ordered Ge₀.₂₅Si₀.₇₅ (P4̄m2), point defect Sr_{Ge}, ordered alloy / DD-RSH-CAM (remark: a charge may not be stable; this method missed its lab check) / transition level ε(-1/-2) measured down from the CBM 0.11 eV
interstitial O in amorphous In-Ga oxide (In:Ga = 2:1), at a site where it rests at charge 0 as a peroxide ion, with O bonded to Ga at 2.14 Å, In at 2.24 Å, In at 2.44 Å, and O bonded to Ga at 2.05 Å, In at 2.23 Å, In at 2.40 Å, In at 2.63 Å / DD-PBE0 (remark: a learned potential made the glass; not checked against measurements, and a related check on crystals missed; a single hole may be bound too weakly; one site in one model; a lower form of another sort isn't counted) / transition level ε(0/-1) measured down from the CBM 1.43 eV
Si_B next to an adsorbed H atom in freestanding single-layer h-BN / r²SCAN+rVV10 with spin–orbit coupling (remark: the conduction band edge is a weakly bound state; such values missed their lab check) / transition level ε(+1/0) measured down from the CBM 6.89 eV
a-InGaZnO (In:Ga:Zn = 1:1:4) with one O atom replaced by F, oxygen site, original nearest neighbors: Ga 1.82 Å, Zn 1.90 Å, Zn 1.94 Å / DD-PBE0 (remark: a learned potential made the glass; not checked against measurements; one site in one model; one of its charges may have a lower form) / transition level ε(+1/-1) measured down from the CBM -0.09 eV